Computed values

Crystal, System, Theory, Remark, "Energy change of the surface reaction, each species adsorbed on its own [eV]"
reaction Al(C2H5)2(acac)* → Al(C2H5)(acac)* + C2H5* on Al/Cu-terminated η2-CuAl(001) (axes b < c < a), acac: acetylacetonate, r²SCAN+rVV10//rev-vdW-DF2, this method puts whole depositions too far uphill, -0.58